Relaxed structures from a DFT study of interstitial H in amorphous In-Sn-Zn oxide (In:Sn:Zn = 1:1:1)

They can include metastable forms and reference structures, such as a clean host or a free molecule. Learned potentials proposed many of the starting structures, and made any amorphous part.

A periodic cell (In20O90Sn20Zn20), relaxed in r2SCAN:
150
Lattice="12.4666 0 0 0 12.4666 0 0 0 12.4666" pbc="T T T"
Sn 5.559 3.174 0.143
O 11.415 5.451 0.248
O 4.44 9.325 0.201
O 12.169 10.894 0.238
O 9.06 7.191 0.302
O 7.204 9.759 0.288
Sn 10.155 11.055 0.254
Zn 1.02 5.662 0.354
Sn 10.982 7.504 0.719
Zn 1.322 11.755 0.797
O 5.665 12.116 0.817
In 8.763 1.721 1.027
O 4.039 2.062 1.007
O 0.601 7.651 0.998
Zn 2.191 2.651 1.091
O 10.599 2.696 1.12
O 8.608 11.959 1.195
O 8.367 4.562 1.299
Zn 7.917 8.264 1.312
O 5.253 4.729 1.389
O 10.244 9.36 1.412
O 0.917 1.139 1.467
O 6.723 2.143 1.498
O 1.775 4.474 1.704
Zn 3.544 5.546 1.694
In 10.389 4.613 1.895
Zn 6.875 5.437 2.036
O 2.036 10.273 1.95
Sn 6.885 10.92 1.955
O 3.176 7.502 2.102
Sn 5.193 1.021 2.344
Zn 4.884 8.255 2.55
O 10.63 6.655 2.599
O 6.624 7.22 2.554
Sn 1.427 8.353 2.739
O 5.095 10.156 2.809
O 3.464 0.297 2.932
O 7.894 9.516 2.975
O 8.955 1.431 3.173
O 11.849 4.035 3.33
Zn 9.894 9.715 3.292
O 11.646 12.071 3.355
Sn 3.286 10.903 3.464
In 0.761 1.037 3.58
O 6.531 12.344 3.598
Sn 1.311 4.637 3.688
O 0.829 6.601 3.711
O 12.161 8.999 3.661
O 5.362 2.425 3.838
O 2.057 2.677 3.929
O 3.341 4.939 3.907
O 2.506 9.18 4.291
Sn 10.14 0.447 4.432
In 7.426 2.055 4.41
Sn 11.403 7.193 4.423
In 7.253 8.031 4.428
Zn 12.44 10.715 4.586
O 1.648 11.851 4.646
O 5.03 7.965 4.68
O 9.597 11.027 4.724
O 9.657 8.243 4.768
Sn 3.823 3.094 4.902
O 11.667 1.707 4.984
O 9.185 3.46 5.007
Zn 4.257 6.21 5.069
Sn 11.18 3.705 5.21
O 4.249 10.975 5.395
Zn 6.287 11.224 5.376
O 10.616 5.671 5.496
O 0.661 4.397 5.664
O 7.216 6.534 5.943
Sn 3.733 9.028 5.908
O 8.843 0.974 6.01
O 7.28 9.511 5.974
O 4.625 4.556 6.072
O 6.883 2.923 6.213
O 12.422 7.378 6.23
O 3.56 1.725 6.348
In 9.479 9.655 6.348
O 11.829 10.268 6.417
Zn 9.072 6.128 6.535
O 3.268 7.142 6.505
In 2.621 12.224 6.494
Sn 8.814 2.907 6.976
O 2.196 9.932 6.995
O 10.832 3.308 7.208
Sn 6.267 4.668 7.222
O 6.437 11.874 7.298
In 0.491 5.576 7.377
Sn 0.602 8.829 7.359
In 6.89 8.039 7.587
Zn 8.226 0.047 7.713
O 0.938 0.441 7.711
O 8.247 4.732 7.69
O 9.079 7.864 7.716
O 4.839 9.077 7.662
O 9.432 10.945 7.975
Zn 4.211 2.213 8.096
O 5.688 6.394 8.21
In 11.563 11.431 8.199
In 12.234 2.179 8.305
O 3.703 11.93 8.34
O 1.598 7.281 8.404
O 1.049 3.788 8.522
Sn 3.705 7.066 8.473
O 5.609 3.36 8.601
Sn 5.391 10.823 8.608
O 10.719 0.779 8.679
O 8.292 1.927 8.675
O 11.733 9.142 8.82
O 11.662 6.066 8.904
O 3.419 5.272 9.338
O 6.968 9.412 9.282
In 10.242 7.521 9.425
O 2.929 1.928 9.553
In 2.092 12.399 9.615
Zn 8.619 10.424 9.738
O 0.311 11.495 9.894
Zn 6.86 2.747 9.962
Sn 2.221 3.838 10.217
Zn 0.772 7.071 10.202
O 4.264 7.806 10.233
Sn 9.551 1.304 10.258
O 9.397 5.741 10.283
O 8.143 12.233 10.263
O 11.214 2.726 10.386
In 11.238 4.809 10.61
O 5.344 11.051 10.587
O 1.595 8.759 10.807
O 0.887 5.242 10.902
In 12.273 9.771 10.925
In 4.764 5.731 11.037
O 10.053 10.112 10.966
O 5.63 1.639 11.179
O 6.5 4.327 11.225
O 11.463 7.758 11.186
In 5.967 8.901 11.237
Zn 3.652 1.516 11.425
Zn 6.613 12.45 11.407
O 8.367 2.338 11.468
O 3.849 3.733 11.471
O 1.386 2.591 11.685
O 2.684 12.235 11.722
In 8.064 5.623 11.822
O 6.388 6.927 11.751
O 10.495 0.478 11.909
O 3.069 6.147 12.293
In 2.834 8.171 12.289
Zn 4.161 11.149 12.279
In 12.02 1.876 12.358

A periodic cell (HIn20O90Sn20Zn20, charge +1), relaxed in r2SCAN:
151
Lattice="12.4666 0 0 0 12.4666 0 0 0 12.4666" pbc="T T T"
Sn 5.681 3.146 0.048
In 2.664 8.188 0.05
In 12.012 1.947 0.093
O 4.358 9.311 0.094
Zn 0.932 5.437 0.265
O 7.206 9.668 0.276
Sn 10.177 10.983 0.323
O 12.163 10.813 0.394
O 11.471 5.394 0.547
O 8.977 6.656 0.602
Sn 10.983 7.353 0.788
Zn 1.317 11.778 0.819
O 5.738 12.153 0.754
O 4.112 2.149 0.931
O 5.309 4.918 1.019
O 0.561 7.775 1.059
In 8.802 1.486 1.248
Zn 2.234 2.579 1.194
O 10.427 2.794 1.158
Zn 7.975 8.184 1.268
O 10.089 9.187 1.365
O 8.681 11.806 1.364
O 6.768 2.235 1.54
O 0.89 1.144 1.588
O 1.755 4.408 1.719
Zn 3.496 5.521 1.729
O 2.047 10.289 1.93
Sn 6.828 10.829 1.937
Zn 6.908 5.468 1.97
In 10.339 4.646 2.171
O 3.12 7.505 2.153
Sn 5.293 1.034 2.355
O 6.551 7.224 2.52
Zn 4.842 8.209 2.59
O 8.277 4.42 2.673
O 5.009 10.104 2.687
O 10.609 6.711 2.756
Sn 1.365 8.417 2.799
O 3.523 0.349 2.873
O 7.862 9.45 2.978
Zn 9.812 9.726 3.307
O 8.836 1.432 3.377
Sn 3.295 10.947 3.425
O 11.884 3.942 3.517
O 6.477 12.191 3.487
O 11.562 12.356 3.627
In 0.742 1.154 3.745
Sn 1.32 4.684 3.682
O 0.801 6.636 3.741
O 12.112 9.133 3.705
O 5.406 2.533 3.759
O 3.372 4.971 3.787
O 2.08 2.729 3.952
In 7.594 2.991 4.029
O 2.51 9.222 4.278
In 7.247 7.992 4.411
Sn 11.415 7.308 4.515
O 1.668 11.891 4.596
Sn 10.013 0.565 4.712
O 5.024 7.963 4.716
Zn 12.395 10.835 4.67
O 9.516 11.092 4.745
O 9.647 8.297 4.829
Sn 3.868 3.084 4.862
Zn 4.215 6.227 5.001
O 9.453 3.339 5.17
O 4.284 10.964 5.346
Zn 6.319 11.261 5.313
O 11.847 1.819 5.516
Sn 11.333 3.878 5.48
O 10.659 5.776 5.601
O 0.838 4.506 5.76
O 7.226 6.485 5.925
Sn 3.707 9.024 5.897
O 7.006 3.059 6.04
O 4.641 4.58 5.958
O 7.247 9.479 5.971
O 0.148 7.571 6.176
O 3.538 1.73 6.311
In 9.425 9.719 6.36
O 9.137 0.949 6.481
O 3.168 7.087 6.459
O 11.787 10.405 6.507
In 2.704 12.178 6.454
Zn 9.084 6.161 6.614
O 2.234 10.043 6.914
Sn 8.81 2.901 7.076
Sn 6.287 4.715 7.09
In 1.127 5.918 7.259
O 6.43 11.848 7.263
Sn 0.615 9.03 7.388
O 10.787 3.485 7.519
In 6.872 8.037 7.565
O 1.02 0.232 7.686
In 12.267 1.886 7.691
O 8.222 4.751 7.729
O 9.067 7.874 7.739
O 4.777 9.035 7.685
Zn 8.145 12.459 7.914
Zn 4.149 2.193 8.082
O 5.657 6.373 8.141
O 9.407 10.883 8.058
O 5.551 3.392 8.42
In 11.433 11.389 8.436
O 3.736 11.978 8.352
Sn 3.733 7.03 8.456
O 1.75 7.697 8.473
O 2.734 5.216 8.635
O 11.968 6.245 8.599
Sn 5.377 10.828 8.593
O 0.614 3.382 8.847
O 8.301 2.071 8.87
O 11.739 9.183 8.877
O 10.877 0.865 8.968
In 10.434 7.527 9.309
O 6.917 9.371 9.268
O 2.906 1.917 9.564
In 11.408 4.499 9.568
In 2.08 12.381 9.617
Zn 6.727 2.814 9.801
Zn 8.574 10.289 9.786
O 9.68 5.688 10.022
O 0.36 11.406 9.983
O 8.071 12.163 10.027
Sn 2.139 3.806 10.145
Zn 0.863 7.043 10.185
O 4.252 7.584 10.269
Sn 9.475 1.181 10.387
O 5.372 11.08 10.574
O 0.774 5.201 10.791
O 10.677 2.962 10.881
O 1.575 8.7 10.909
O 10.075 10.241 10.953
O 5.542 1.708 11.052
O 3.954 3.937 11.117
In 12.282 9.708 11.055
O 6.809 4.238 11.218
In 5.898 8.947 11.202
O 11.338 7.764 11.255
Zn 6.681 0.138 11.388
Zn 3.599 1.518 11.443
In 4.785 5.838 11.375
In 8.185 5.797 11.355
H 10.221 3.391 11.633
O 6.537 6.993 11.575
O 8.125 1.735 11.744
O 1.386 2.63 11.782
O 2.67 12.248 11.757
O 10.556 0.464 12.039
Zn 4.191 11.176 12.265
O 2.914 6.139 12.357

A periodic cell (HIn20O90Sn20Zn20, charge +1), relaxed in HSE06:
151
Lattice="12.4666 0 0 0 12.4666 0 0 0 12.4666" pbc="T T T"
O 4.314 9.315 0.027
In 12.004 1.951 0.114
Sn 5.698 3.144 0.059
In 2.637 8.186 0.072
Zn 0.921 5.418 0.276
O 7.169 9.651 0.283
O 12.171 10.828 0.342
Sn 10.194 10.99 0.307
O 11.463 5.416 0.568
O 8.971 6.673 0.601
O 5.742 12.154 0.75
Sn 10.977 7.368 0.799
Zn 1.323 11.779 0.818
O 4.124 2.152 0.924
O 5.306 4.905 1.02
O 0.548 7.797 1.088
Zn 2.236 2.575 1.186
O 10.419 2.797 1.165
In 8.806 1.476 1.257
Zn 7.96 8.184 1.279
O 8.691 11.797 1.341
O 10.105 9.211 1.366
O 6.772 2.223 1.534
O 0.884 1.146 1.602
O 1.751 4.402 1.739
Zn 3.484 5.519 1.74
Sn 6.819 10.825 1.924
Zn 6.899 5.462 1.99
O 2.038 10.297 1.952
In 10.34 4.654 2.178
O 3.111 7.516 2.158
Sn 5.302 1.028 2.346
O 6.546 7.218 2.542
Zn 4.831 8.212 2.628
O 8.28 4.413 2.68
O 4.997 10.109 2.66
O 10.613 6.72 2.761
Sn 1.366 8.421 2.816
O 3.544 0.34 2.866
O 7.846 9.454 2.978
Zn 9.795 9.732 3.311
O 8.849 1.426 3.388
Sn 3.3 10.948 3.424
O 11.88 3.964 3.527
O 6.477 12.182 3.465
Sn 1.315 4.683 3.696
O 12.136 9.129 3.733
O 11.576 12.37 3.666
In 0.756 1.152 3.758
O 5.413 2.523 3.752
O 3.359 4.965 3.8
O 0.804 6.635 3.753
O 2.074 2.734 3.983
In 7.616 2.986 4.036
O 2.532 9.223 4.272
In 7.235 7.996 4.414
Sn 11.423 7.31 4.516
O 1.69 11.903 4.602
Sn 10.021 0.568 4.725
O 5.018 7.967 4.729
Zn 12.41 10.839 4.694
Sn 3.88 3.079 4.847
O 9.664 8.304 4.834
O 9.537 11.099 4.763
Zn 4.206 6.223 5.018
O 9.46 3.346 5.178
O 4.281 10.96 5.339
Zn 6.308 11.26 5.315
O 11.84 1.834 5.523
Sn 11.333 3.882 5.484
O 10.671 5.781 5.598
O 0.823 4.52 5.765
O 4.669 4.565 5.933
O 7.232 6.493 5.913
Sn 3.704 9.029 5.903
O 7.027 3.066 6.032
O 7.253 9.466 5.969
O 0.136 7.583 6.19
O 3.57 1.736 6.298
In 9.415 9.71 6.355
O 9.143 0.964 6.481
O 3.166 7.097 6.461
O 11.81 10.421 6.539
In 2.719 12.187 6.457
Zn 9.086 6.175 6.6
O 2.226 10.037 6.897
Sn 8.82 2.91 7.077
Sn 6.302 4.718 7.07
In 1.1 5.934 7.251
O 6.433 11.828 7.269
Sn 0.618 9.035 7.401
O 10.79 3.483 7.516
In 6.869 8.036 7.562
O 1.07 0.291 7.678
In 12.254 1.878 7.695
O 8.223 4.754 7.707
O 4.784 9.047 7.671
O 9.058 7.869 7.754
Zn 8.149 12.461 7.905
O 9.399 10.866 8.043
Zn 4.143 2.245 8.071
O 5.643 6.376 8.085
O 3.732 11.947 8.349
O 5.573 3.413 8.408
Sn 3.722 6.991 8.439
O 1.752 7.694 8.462
In 11.404 11.359 8.452
O 2.696 5.205 8.617
O 11.968 6.222 8.616
Sn 5.373 10.816 8.585
O 8.331 2.101 8.878
O 0.582 3.346 8.893
O 11.724 9.145 8.869
O 10.885 0.838 8.973
In 10.434 7.502 9.31
O 6.903 9.353 9.272
O 2.909 1.93 9.56
In 11.399 4.488 9.583
In 2.084 12.393 9.595
Zn 6.746 2.848 9.799
Zn 8.556 10.3 9.778
O 0.411 11.324 9.895
O 9.674 5.683 10.038
O 8.083 12.183 9.996
Sn 2.117 3.796 10.15
Zn 0.872 7.021 10.167
O 4.252 7.537 10.234
Sn 9.485 1.179 10.385
O 5.398 11.082 10.554
O 0.772 5.191 10.8
O 10.662 2.958 10.887
O 1.545 8.656 10.932
O 10.074 10.275 10.94
In 12.276 9.692 11.035
O 5.562 1.736 11.053
O 3.931 3.949 11.103
In 5.881 8.931 11.195
O 6.844 4.226 11.257
O 11.287 7.786 11.273
Zn 6.694 0.153 11.375
Zn 3.622 1.534 11.423
In 4.759 5.835 11.392
In 8.181 5.811 11.365
H 10.202 3.366 11.641
O 6.515 6.978 11.558
O 2.675 12.267 11.726
O 8.146 1.699 11.755
O 1.361 2.64 11.796
O 10.578 0.47 12.029
Zn 4.201 11.188 12.227
O 2.91 6.148 12.377

A periodic cell (HIn20O90Sn20Zn20, charge +1), relaxed in r2SCAN:
151
Lattice="12.4666 0 0 0 12.4666 0 0 0 12.4666" pbc="T T T"
H 9.949 3.11 0.144
Sn 5.608 3.153 0.114
O 4.391 9.358 0.143
O 7.191 9.64 0.275
O 12.132 10.814 0.311
Sn 10.134 10.959 0.277
O 11.362 5.369 0.352
Zn 0.997 5.647 0.411
O 8.937 6.66 0.66
Sn 10.93 7.39 0.758
Zn 1.284 11.733 0.824
O 5.68 12.082 0.777
O 4.097 2.048 0.996
O 10.453 2.862 0.961
O 0.552 7.605 1.033
In 8.735 1.418 1.121
Zn 2.238 2.603 1.151
O 5.344 4.79 1.244
Zn 7.903 8.162 1.3
O 8.611 11.777 1.291
O 10.101 9.196 1.367
O 0.869 1.14 1.487
O 6.761 2.115 1.487
O 1.788 4.443 1.696
Zn 3.579 5.504 1.686
O 2.001 10.261 1.95
Sn 6.793 10.786 1.946
Zn 6.897 5.436 2.103
O 3.121 7.485 2.093
In 10.297 4.687 2.152
Sn 5.253 0.981 2.37
O 8.287 4.298 2.563
O 6.554 7.207 2.558
Zn 4.824 8.171 2.622
O 10.665 6.684 2.693
O 5 10.069 2.747
Sn 1.388 8.352 2.757
O 3.48 0.29 2.898
O 7.867 9.435 2.978
O 8.959 1.446 3.218
Zn 9.833 9.685 3.301
O 11.879 3.968 3.363
O 11.591 12.121 3.402
Sn 3.265 10.901 3.454
O 6.487 12.176 3.493
In 0.736 1.051 3.625
Sn 1.338 4.647 3.671
O 12.133 9.024 3.68
O 5.409 2.487 3.754
O 3.379 4.948 3.823
O 0.831 6.602 3.755
O 2.082 2.68 3.881
In 7.604 2.88 3.988
O 2.499 9.171 4.289
In 7.244 7.993 4.438
Sn 10.097 0.483 4.537
Sn 11.424 7.227 4.505
Zn 12.388 10.747 4.606
O 1.636 11.847 4.633
O 5.033 7.945 4.708
O 9.562 11.033 4.729
Sn 3.862 3.079 4.845
O 9.658 8.238 4.81
O 11.727 1.693 5.073
O 9.377 3.427 5.07
Zn 4.211 6.204 5.057
Sn 11.323 3.694 5.319
Zn 6.305 11.27 5.327
O 4.252 10.974 5.374
O 10.697 5.664 5.561
O 0.777 4.414 5.689
O 7.245 6.47 5.935
Sn 3.734 9.035 5.899
O 6.995 3.06 6.006
O 4.618 4.55 6.022
O 7.269 9.49 5.977
O 9.083 0.956 6.246
O 3.538 1.722 6.293
O 12.452 7.408 6.279
In 9.454 9.683 6.358
O 3.244 7.144 6.49
O 11.827 10.293 6.46
In 2.607 12.225 6.479
Zn 9.113 6.097 6.564
Sn 8.839 2.874 6.981
O 2.214 9.964 6.995
Sn 6.313 4.702 7.107
O 10.87 3.328 7.299
O 6.46 11.883 7.274
In 0.566 5.604 7.401
Sn 0.629 8.872 7.383
In 6.894 8.047 7.583
Zn 8.233 0.034 7.749
O 0.924 0.429 7.746
O 8.274 4.701 7.711
O 9.079 7.86 7.704
O 4.833 9.077 7.653
Zn 4.15 2.24 8.041
O 9.437 10.934 8.028
O 5.7 6.392 8.171
In 12.242 2.162 8.347
In 11.549 11.44 8.262
O 3.698 11.957 8.314
O 5.602 3.357 8.438
Sn 3.726 7.063 8.447
O 1.633 7.321 8.417
O 1.036 3.789 8.57
Sn 5.376 10.842 8.559
O 8.279 1.955 8.757
O 10.755 0.779 8.863
O 11.753 6.1 8.95
O 11.761 9.146 8.857
O 3.395 5.274 9.328
O 6.955 9.442 9.269
In 10.313 7.568 9.356
O 2.937 1.93 9.549
In 2.099 12.388 9.618
Zn 6.768 2.765 9.833
Zn 8.587 10.448 9.766
O 0.332 11.459 9.947
Sn 2.229 3.833 10.236
O 9.456 5.8 10.198
Zn 0.825 7.037 10.207
O 4.231 7.805 10.209
Sn 9.522 1.34 10.355
O 8.162 12.256 10.392
O 11.204 2.758 10.522
O 5.301 11.079 10.543
In 11.27 4.851 10.645
O 1.558 8.702 10.872
O 0.894 5.232 10.966
In 4.716 5.737 11.035
In 12.262 9.728 10.972
O 10.046 10.109 10.956
O 5.672 1.664 11.131
O 6.549 4.306 11.157
In 5.884 8.953 11.179
O 11.352 7.727 11.251
Zn 3.656 1.529 11.426
O 3.894 3.729 11.443
Zn 6.552 12.426 11.408
In 7.967 5.77 11.513
O 6.346 6.978 11.632
O 8.507 2.423 11.69
O 1.437 2.575 11.717
O 2.649 12.266 11.74
O 10.459 0.479 12.08
In 12.08 1.821 12.342
O 3.073 6.134 12.311
Zn 4.111 11.176 12.283
In 2.803 8.156 12.365

A periodic cell (HIn20O90Sn20Zn20, charge +1), relaxed in HSE06:
151
Lattice="12.4666 0 0 0 12.4666 0 0 0 12.4666" pbc="T T T"
Sn 5.605 3.154 0.119
O 4.352 9.372 0.075
H 9.915 3.091 0.168
O 7.147 9.622 0.279
O 12.148 10.826 0.253
Sn 10.161 10.968 0.271
O 11.34 5.381 0.369
Zn 0.976 5.655 0.433
O 8.923 6.679 0.659
Sn 10.915 7.404 0.767
Zn 1.287 11.735 0.819
O 5.696 12.093 0.762
O 4.102 2.049 0.995
O 10.418 2.867 0.986
In 8.719 1.399 1.139
Zn 2.236 2.602 1.15
O 0.533 7.606 1.057
O 5.335 4.775 1.258
Zn 7.867 8.157 1.309
O 8.613 11.764 1.257
O 10.128 9.223 1.372
O 0.855 1.146 1.499
O 6.755 2.119 1.488
O 1.787 4.447 1.712
Zn 3.568 5.501 1.677
Sn 6.78 10.783 1.927
O 1.988 10.264 1.968
Zn 6.875 5.422 2.134
O 3.11 7.493 2.087
In 10.286 4.704 2.165
Sn 5.258 0.977 2.361
O 8.287 4.312 2.603
O 6.544 7.2 2.581
O 10.661 6.697 2.695
Zn 4.809 8.171 2.654
O 4.984 10.072 2.709
Sn 1.387 8.352 2.766
O 3.497 0.273 2.88
O 7.848 9.438 2.974
O 8.939 1.418 3.236
Zn 9.808 9.694 3.309
O 11.877 3.995 3.364
Sn 3.269 10.897 3.448
O 11.597 12.128 3.439
O 6.476 12.161 3.467
In 0.737 1.051 3.634
Sn 1.337 4.648 3.682
O 12.16 9.016 3.705
O 5.41 2.467 3.761
O 3.366 4.94 3.848
O 0.83 6.6 3.758
O 2.075 2.684 3.901
In 7.615 2.876 3.998
O 2.522 9.169 4.278
In 7.229 8.004 4.441
Sn 11.431 7.232 4.504
Sn 10.101 0.491 4.553
Zn 12.402 10.746 4.625
O 1.656 11.861 4.638
O 5.025 7.953 4.718
O 9.57 11.046 4.747
Sn 3.867 3.077 4.835
O 9.678 8.253 4.82
O 11.723 1.712 5.052
O 9.391 3.408 5.071
Zn 4.214 6.199 5.076
Sn 11.322 3.705 5.307
Zn 6.301 11.271 5.326
O 4.249 10.968 5.363
O 10.687 5.667 5.533
O 0.759 4.424 5.694
O 7.242 6.483 5.92
Sn 3.727 9.038 5.904
O 7.023 3.06 6.004
O 4.653 4.533 6.003
O 7.278 9.484 5.976
O 9.121 0.963 6.274
O 3.545 1.74 6.291
O 12.44 7.398 6.289
In 9.449 9.687 6.361
Zn 9.107 6.119 6.537
O 3.259 7.151 6.499
O 11.845 10.292 6.483
In 2.624 12.239 6.472
Sn 8.859 2.881 6.981
O 2.203 9.933 6.981
Sn 6.332 4.698 7.096
O 10.888 3.324 7.283
O 6.473 11.877 7.278
In 0.545 5.594 7.41
Sn 0.625 8.854 7.394
In 6.887 8.049 7.579
O 4.851 9.097 7.63
O 0.949 0.455 7.732
O 8.284 4.707 7.681
O 9.066 7.863 7.713
Zn 8.239 0.052 7.777
Zn 4.149 2.282 8.042
O 9.458 10.941 8.02
O 5.695 6.387 8.13
In 12.267 2.163 8.303
In 11.554 11.443 8.251
O 3.696 11.935 8.296
O 5.635 3.363 8.43
Sn 3.722 7.024 8.438
O 1.631 7.286 8.402
Sn 5.38 10.839 8.541
O 1.031 3.787 8.588
O 8.331 1.992 8.768
O 11.747 9.081 8.85
O 10.833 0.783 8.926
O 11.746 6.067 8.968
O 3.392 5.253 9.337
In 10.311 7.529 9.343
O 6.952 9.435 9.266
O 2.932 1.939 9.548
In 2.112 12.39 9.597
Zn 6.794 2.789 9.845
Zn 8.593 10.45 9.757
O 0.414 11.335 9.837
O 9.447 5.793 10.216
Zn 0.823 7.008 10.194
O 4.234 7.785 10.168
Sn 2.214 3.828 10.256
O 8.175 12.278 10.332
Sn 9.548 1.347 10.37
O 5.322 11.092 10.512
O 11.171 2.781 10.583
In 11.255 4.854 10.679
O 1.526 8.651 10.899
In 12.249 9.7 10.946
O 0.883 5.218 10.988
In 4.701 5.737 11.039
O 10.051 10.137 10.957
O 5.676 1.684 11.13
O 6.561 4.314 11.193
In 5.862 8.952 11.159
O 11.304 7.729 11.264
Zn 3.663 1.54 11.415
O 3.888 3.733 11.449
Zn 6.569 12.448 11.371
In 7.955 5.804 11.513
O 6.325 6.981 11.604
O 8.498 2.369 11.71
O 1.42 2.577 11.726
O 2.652 12.278 11.71
O 10.479 0.484 12.089
O 3.077 6.145 12.309
Zn 4.133 11.201 12.251
In 12.061 1.856 12.375
In 2.784 8.154 12.38

A periodic cell (HIn20O90Sn20Zn20, charge +1), relaxed in r2SCAN:
151
Lattice="12.4666 0 0 0 12.4666 0 0 0 12.4666" pbc="T T T"
In 11.96 2.128 0.046
Sn 5.688 3.128 0.019
O 4.308 9.329 0.019
In 2.643 8.184 0.075
O 12.25 10.805 0.104
O 7.191 9.667 0.21
Zn 0.891 5.509 0.333
Sn 10.257 11.027 0.283
O 11.416 5.483 0.62
O 8.92 6.64 0.733
O 5.738 12.152 0.715
Zn 1.297 11.799 0.771
O 4.107 2.131 0.9
O 5.298 4.889 1.003
Sn 10.889 7.404 1.054
O 0.482 7.75 1.137
Zn 2.222 2.565 1.213
Zn 7.722 8.088 1.179
In 8.84 1.477 1.276
O 8.706 11.777 1.349
O 10.497 2.727 1.391
O 10.193 9.303 1.419
O 6.777 2.237 1.532
O 0.854 1.139 1.562
O 1.719 4.415 1.732
Zn 3.489 5.495 1.711
O 2.016 10.297 1.896
Sn 6.837 10.825 1.884
Zn 6.869 5.414 1.992
O 3.064 7.498 2.142
In 10.319 4.62 2.229
Sn 5.312 1.039 2.329
O 6.434 7.177 2.498
Zn 4.765 8.216 2.612
O 4.997 10.103 2.616
O 8.255 4.429 2.723
O 3.538 0.368 2.845
Sn 1.34 8.433 2.824
O 10.588 6.678 2.929
O 7.826 9.387 2.896
Zn 9.74 9.789 3.307
O 8.835 1.441 3.434
Sn 3.295 10.964 3.37
O 6.49 12.178 3.438
O 11.887 3.996 3.575
In 0.698 1.154 3.704
O 5.414 2.543 3.739
Sn 1.321 4.708 3.705
O 11.547 12.296 3.676
O 3.382 4.97 3.762
O 12.124 9.165 3.756
O 0.825 6.678 3.86
O 2.058 2.732 3.957
In 7.59 2.989 4.061
O 2.531 9.244 4.232
In 7.191 7.98 4.351
O 1.681 11.913 4.55
Sn 11.447 7.386 4.641
Sn 10.018 0.551 4.744
O 4.983 7.962 4.702
O 9.383 11.119 4.747
Sn 3.862 3.072 4.834
O 9.636 8.331 4.808
Zn 12.446 10.837 4.761
Zn 4.226 6.21 4.997
O 9.433 3.502 5.219
O 4.314 10.962 5.285
Zn 6.336 11.271 5.269
O 11.821 1.831 5.498
Sn 11.362 3.901 5.535
O 0.876 4.539 5.786
O 10.763 5.836 5.762
O 7.139 6.415 5.798
Sn 3.68 9.041 5.868
O 7.18 9.447 5.916
O 4.601 4.56 5.964
O 7.002 3.003 6.068
O 3.637 1.71 6.273
O 0.123 7.784 6.309
In 9.338 9.717 6.328
Zn 8.975 6.072 6.373
O 3.147 7.073 6.44
In 2.771 12.213 6.378
O 9.194 0.976 6.529
O 11.755 10.505 6.594
O 2.251 10.116 6.824
Sn 8.824 2.925 7.095
Sn 6.249 4.66 7.086
In 1.143 6.087 7.149
O 6.475 11.848 7.223
In 6.836 8.004 7.502
O 1.185 0.352 7.644
O 10.811 3.44 7.551
O 8.967 7.796 7.56
Sn 0.645 9.263 7.597
In 12.274 1.831 7.707
O 8.189 4.778 7.7
O 4.758 9.023 7.662
Zn 8.137 0.052 7.965
O 9.244 10.82 8.044
Zn 4.191 2.064 8.093
O 5.641 6.355 8.097
O 3.822 12.013 8.293
O 5.531 3.355 8.428
Sn 3.762 7.095 8.437
O 1.821 7.858 8.461
In 11.202 11.271 8.539
Sn 5.421 10.829 8.55
O 12.087 6.119 8.653
O 0.69 3.317 8.844
O 2.618 5.404 8.8
O 8.339 2.097 8.892
O 11.501 9.001 8.867
In 10.383 7.28 8.956
O 10.979 0.751 9.056
O 6.91 9.338 9.23
O 0.672 10.781 9.359
In 2.103 12.314 9.512
O 2.951 1.864 9.582
In 11.45 4.348 9.63
Zn 6.741 2.827 9.803
Zn 8.516 10.288 9.842
O 9.73 5.641 10.027
Zn 1.161 6.737 10.008
O 8.152 12.201 10.044
Sn 2.157 3.736 10.179
O 4.302 7.592 10.263
Sn 9.546 1.295 10.45
O 5.414 11.081 10.532
O 10.776 2.861 10.87
O 0.734 5.071 10.903
In 12.23 9.525 10.915
O 10.137 10.299 10.884
O 5.548 1.695 11.031
O 1.383 8.35 10.996
O 3.994 3.949 11.085
O 6.835 4.253 11.217
In 5.873 8.932 11.151
H 11.388 6.813 11.297
Zn 6.743 0.167 11.385
Zn 3.586 1.462 11.448
In 4.819 5.841 11.38
In 8.267 5.768 11.415
O 10.992 7.697 11.396
O 6.595 6.999 11.616
O 2.623 12.177 11.64
O 8.119 1.725 11.787
O 1.461 2.562 11.795
O 10.565 0.493 12.127
Zn 4.213 11.199 12.194
O 2.932 6.137 12.351
